PBEsol gives the (11-20) surface of KZn4P3 in R-3m (10.0 Å film) an E<sub>surf</sub> of 0.6 J m-2.